Simulation summary

## ZrZn2Ga in Fm-3m
MS-PBEl results
density of states within about 0.2 eV of the Fermi energy: 0.552 states/eV per atom
average Fermi velocity: 6.581 10⁵ m/s

## WVN in C2/m
BLYP results
density of states within about 0.2 eV of the Fermi energy: 0.614 states/eV per atom

## CaAg2Zn2 in I4/mmm
DFT (PBEsol) results
density of states within about 0.2 eV of the Fermi energy: 0.442 states/eV per atom
isotropic shear modulus μ (Hill approximation): 18.65 GPa
Hill-averaged Young's modulus: 51.24 GPa
elastic tensor component C11: 73.78 GPa
elastic tensor component C12: 57.06 GPa
elastic tensor component C13: 65.76 GPa

## Sr2IrAgC in P4/mmm
HSE06 hybrid DFT results
density of states within about 0.2 eV of the Fermi energy: 0.280 states/eV per atom

## CaPr2S3 in P-3m1
HSE06 hybrid DFT results
density of states within about 0.2 eV of the Fermi energy: 0.313 states/eV per atom
spin polarisation in the vicinity of the Fermi level: 24.66 %
largest atomic spin magnetic moment: 2.015 μ_B

## ScRhZnAu in Pmmm
rev-vdW-DF2 results
density of states within about 0.2 eV of the Fermi energy: 0.503 states/eV per atom
average Fermi velocity: 4.706 10⁵ m/s

## SnNI in P4/nmm, on the lattice of CeNI
vdW-DF2 results
density of states within about 0.2 eV of the Fermi energy: 0.982 states/eV per atom

## Ir3In in Pm-3m, on the lattice of Pt3In
HSE06 hybrid DFT results
density of states within about 0.2 eV of the Fermi energy: 0.683 states/eV per atom

## YFe2Si2 in I4/mmm
LDA+U results
density of states within about 0.2 eV of the Fermi energy: 0.899 states/eV per atom

## BaHfRuAs2 in I-4m2
DFT (PBEsol) results
density of states within about 0.2 eV of the Fermi energy: 0.526 states/eV per atom
direction-averaged Drude plasma frequency: 3.400 eV
Drude plasma frequency for light polarized in the basal plane: 3.985 eV
Drude plasma energy ħω_p along the c axis: 1.709 eV
directionally averaged resistivity–mean free path product: 19.58 10⁻¹⁶ Ω m²
resistivity–mean free path product in the basal plane: 14.43 10⁻¹⁶ Ω m²

## Au2In2CuSb in R3m
BEEF-vdW results
density of states within about 0.2 eV of the Fermi energy: 0.370 states/eV per atom

## bcc lithium, +2.4% uniaxial strain along [001]
rev-vdW-DF2 results
density of states within about 0.2 eV of the Fermi energy: 0.485 states/eV per atom
average Fermi velocity: 8.278 10⁵ m/s
strain energy Es: -0.120 meV per atom
stress along the uniaxial loading direction (positive for tension): -0.036 GPa

## Ag8Ga in I4/mmm
DFT (PBEsol) results
density of states within about 0.2 eV of the Fermi energy: 0.278 states/eV per atom

## WNi6Zn in P4/mmm, +2% biaxial strain in the (001) plane
TM results
density of states within about 0.2 eV of the Fermi energy: 0.341 states/eV per atom
strain energy Es: 8.238 meV per atom
mean in-plane stress σ∥ (positive = tensile): 5.373 GPa

## VAlO2 in R-3m
DFT-LDA results
density of states within about 0.2 eV of the Fermi energy: 0.523 states/eV per atom
average Fermi velocity: 2.954 10⁵ m/s

## ZrNbAl4 in F-43m, +0.5% biaxial strain in the (001) plane
DFT (PBEsol) results
density of states within about 0.2 eV of the Fermi energy: 0.387 states/eV per atom
strain energy Es: 0.779 meV per atom
mean in-plane stress σ∥ (positive = tensile): 1.489 GPa